DFT results

Compound & Symmetry & System & Functional & Remark & Result \\
\hline
trigonal Hf5S3Se5Te2 & P3m1, No. 156 & substitutional Br impurity at the Se site (site 2 of 5), 1 out of 15 & r2SCAN+SOC & - & electronic DOS in a window of about ±0.4 eV centered on the Fermi energy 0.219 states/eV per atom \\
orthorhombic Ba5Au2Ga & Fmmm, No. 69 & substitutional Ag impurity at the Au site, 1 out of 8 & BEEF-vdW & - & electronic DOS in a window of about ±0.4 eV centered on the Fermi energy 1.047 states/eV per atom \\
monoclinic SnGeBi4Te8 & P2/m, No. 10 & ultrathin sheet, 2-layer & r2SCAN+rVV10 & - & mean NN distance 3.040 Å; geometric thickness (center to center of the outermost atoms) 25.18 Å; average interlayer spacing 14.07 Å \\
rhombohedral Cu2MoBr6 & R-3, No. 148 & ultrathin sheet, 2-layer & rVV10 & - & energy of cleavage 0.35 J m-2 \\
rhombohedral Ga7Te10 & R32, No. 155 & substitutional Zr impurity at the Ga site (site 1 of 3), 1 out of 14 & PET-OMat-S (machine-learned potential) & - & ΔE_sub 0.46 eV \\
Cu2CoSiO5 & C2/m & Cr substituting for Co, 1 in 4 & r2SCAN+rVV10 & - & M_tot per cell 19 μ_B; maximum local spin moment 2.652 μ_B \\
hexagonal Zr4GaSnN2 & P-6m2, No. 187 & neutral native Zr interstitial, 32-atom supercell, referenced to the pure elements & PBEsol & doubtful & defect formation energy 1.66 eV \\
Au3In2Bi & Cmcm & (010) surface, 3.8 Å film & r2SCAN & - & electronic DOS in a window of about ±0.2 eV centered on the Fermi energy 0.455 states/eV per atom \\